Computed values

## bare, unpassivated (111) Cu2O, surface Cu atom (bonded to 2 H and O, and to Si of the adsorbate; 0.3 Å below the adsorbate-free surface's top heavy atom) beside reacted SiH2(NEt2)2 (split into C8H21N2Si (on Cu and O) and H (on Cu)), θ = 0.81 nm⁻²
HSE06 ΔSCF on r2SCAN+rVV10 geometries results
remark: its lab check passed, but had no case like this; another termination may be more stable; the surface is metastable, as it has a lower form; includes a rearrangement of the slab; other products may be lower; less sure for a transition metal in a compound
ΔE_B(Cu 2p3/2) relative to the substrate line: 0.77 eV